Computed values

- MgCuP in Pnma, +1% biaxial strain in the (100) plane: PBEsol largest P–ligand distance in the first coordination shell 2.758 angstrom, strain perpendicular to the (100) plane -0.585 %
- TaNb₂P₃ in Fdd2, orthorhombic: r²SCAN largest P–ligand distance in the first coordination shell 2.543 angstrom
- silver tetrathiophosphate in Pmn2₁, orthorhombic, biaxial ε_∥ = +3.6%, (001) plane: r²SCAN largest P–ligand distance in the first coordination shell 2.079 angstrom, strain perpendicular to the (001) plane -3.628 %
- Al₅PAs₃Sb in Imm2, orthorhombic, biaxial ε_∥ = -1.2%, (001) plane: PBE largest P–ligand distance in the first coordination shell 2.420 angstrom, strain perpendicular to the (001) plane 1.143 %
- GaAl₅N₃P₃ in Cm, monoclinic, biaxial ε_∥ = -1%, (001) plane: PBEsol largest P–ligand distance in the first coordination shell 2.456 angstrom, strain perpendicular to the (001) plane 0.812 %
- GaB₅N₃P₃ in Amm2, orthorhombic: PBE+D3(BJ) largest P–ligand distance in the first coordination shell 1.987 angstrom
- Pt₂InP in Pmn2₁, orthorhombic, uniaxially strained by +2% along [001]: PBEsol largest P–ligand distance in the first coordination shell 2.660 angstrom, average Poisson strain -0.808 %
- Ga₆P₂AsSb₃ in Pm, monoclinic, biaxial ε_∥ = -2.4%, (001) plane: PBEsol largest P–ligand distance in the first coordination shell 2.413 angstrom, strain perpendicular to the (001) plane 1.194 %